formula; space group; system; method; remark; result
Ge4Te3S; R3m, No. 160; -; r2SCAN+rVV10; -; computed electronic band gap 0.5 eV
CuCdBeAlTe4; I-4, No. 82; -; r2SCAN+rVV10; -; "G-modulus 25 GPa; Young's modulus (Y) 66 GPa"
SrLaTaVO6; Pc, No. 7; -; r2SCAN+U; -; "density 7.15 g/cc; formation energy with respect to competing phases -13 meV per atom"
Mg7Si2Bi2; R-3m; -; r2SCAN; -; V/N 24 Å3/atom
LiCo4GaO8; R-3m; -; r2SCAN+U; -; net magnetic moment μ 0.0 μ_B/atom
Mg3CrV2F12; P-1, No. 2; -; r2SCAN; -; computed electronic band gap 1.5 eV
ScTi2B6; P6/mmm, No. 191; spin-orbit: if heavy; r2SCAN; -; "phonon contribution to the resistivity at T = 300 K along the best-conducting axis 6.66 μΩ-cm; maximum-to-minimum directional resistivity ratio 1.87; ρph(77 K) from Ziman's formula (r2SCAN, with any SOC correction) 0.18 μΩ-cm; d ln ρe-ph/dT at T = 300 K (r2SCAN, SOC-corrected where applicable) 0.556 % per K; r2SCAN Drude scattering time τ of electrons at 300 K, including any SOC correction 32.5 fs; ħω_p (r2SCAN, incl. any SOC correction) 4.37 eV"
CsDyS2; R-3m, No. 166; -; HSE06; 4f levels left out; computed electronic band gap 3.0 eV